{"formula": "strontium zirconium iridium oxide (Sr2ZrIrO6)", "sg": "P21/c, No. 14", "xc": "DFT-r2SCAN", "volume [Å³ per atom]": 13.1}
{"formula": "YSc2Ag2", "sg": "P4/mbm", "xc": "DFT-r2SCAN", "magnetisation [T]": 0.13, "spin polarisation at Fermi level [%]": -17}